DFT results

| formula | space group | case | method | remark | thermopower at 900 K for a doping level of 1e+18 cm⁻³ [μV/K] | thermopower at 900 K for a doping level of 1e+19 cm⁻³ [μV/K] | thermopower at 900 K for a doping level of 1e+20 cm⁻³ [μV/K] |
|---|---|---|---|---|---|---|---|
| Mg2ZnN2 | C2/m | electrons | r2SCAN + spin-orbit coupling | The undoped crystal's own electrons and holes change the coefficient by 10 μV/K or more up to 10¹⁸ per cm³ at 900 K, and the second set's often at heavier doping and lower temperature too. Those values hang on the gap, and on giving electrons and holes the same relaxation time. r2SCAN usually makes a gap too narrow. HSE06 gives these bands a gap of 1.71 eV | -440 | -259 | -102 |